Computed values

Compound & Symmetry & Functional & Kurtz–Perry effective second-harmonic generation coefficient d_KP [pm/V] & max. d_SHG (all polarizations parallel) [pm/V] & Miller coefficient [pm/V] \\
\hline
Mg2P4SiSn & No. 82 & r2SCAN & 41.8 & 57.1 & 0.124 \\